Computed values

1. O interstitial in amorphous In-Ga-O (In:Ga = 2:1), at a site where it rests at charge 0 as a peroxide ion, with O bonded to In at 2.10 Å, In at 2.12 Å, and O bonded to In at 2.27 Å, In at 2.33 Å: HSE06 (remark: a learned potential made the glass; not checked against measurements, and a related check on crystals missed; one site in one model) trap level Et − Ev (−2/0) 1.76 eV
2. interstitial O in amorphous In-Ga-Zn oxide (In:Ga:Zn = 1:2:1), at a site where it rests at charge 0 as a peroxide ion, with O bonded to Ga at 1.91 Å, Zn at 1.94 Å, and O bonded to Ga at 1.87 Å: r2SCAN (remark: a learned potential made the glass; not checked against measurements, and a related check on crystals missed; one site in one model) trap level Et − Ev (−2/0) 0.66 eV